DFT results

TiCaO3 (space group R3m) | rigid-ion Morse (force field) | energy per atom referenced to the P4mm structure 0.00 meV/atom
cubic TiPbO3, input space group Pmmm, No. 47 | MACE-MPA-0+D3(BJ) (machine-learned potential) | energy per atom referenced to the P4mm structure 17.92 meV/atom
WTeO6 (space group R-3) | GGA-PBE | energy per atom referenced to the P4mm structure -71.64 meV/atom
ScBiO3 (space group Pm-3m) | MACE-MPA-0 (machine-learned potential) | energy per atom referenced to the P4mm structure 245.5 meV/atom
TiZrBa2O6 (space group Fm-3m) | MACE-MPA-0 (machine-learned potential) | energy per atom referenced to the P4mm structure 2.60 meV/atom
BaTiO3 (space group Amm2) | SevenNet-l3i5 (machine-learned potential) | energy per atom referenced to the P4mm structure -3.19 meV/atom
cubic TiSrO3 (space group Pm-3m), input space group Pmmm, No. 47 | RPBE (remark: doubtful: it includes the strain energy of another functional's geometry) | energy per atom referenced to the P4mm structure -0.12 meV/atom
cubic ZrPbO3 (space group Pm-3m), starting from the Pm-3m structure | GGA-PBEsol | energy per atom referenced to the P4mm structure 36.86 meV/atom
ZnMgO2 (space group P3m1) | GGA-PBEsol | energy per atom referenced to the P4mm structure 3.03 meV/atom
TiSnBa2O6 (space group P4mm), starting from the Pm structure | GGA-PBEsol | energy per atom referenced to the P4mm structure 0.00 meV/atom
cubic HfSrO3 | GGA-PBE (remark: doubtful: it includes the strain energy of another functional's geometry) | energy per atom referenced to the P4mm structure 0.37 meV/atom
2H delafossite InCuO2 | PW91 (remark: doubtful: it includes the strain energy of another functional's geometry) | energy per atom referenced to the P4mm structure -441.9 meV/atom
cubic perovskite HfBaS3 | optB88-vdW (remark: doubtful: it includes the strain energy of another functional's geometry) | energy per atom referenced to the P4mm structure -0.11 meV/atom
CuSbSe2 (space group Immm) | r2SCAN+rVV10 (remark: doubtful: it includes the strain energy of another functional's geometry) | energy per atom referenced to the P4mm structure 94.19 meV/atom
SnZrPb2O6 (space group Cm) | SevenNet-0 (machine-learned potential) | energy per atom referenced to the P4mm structure -4.90 meV/atom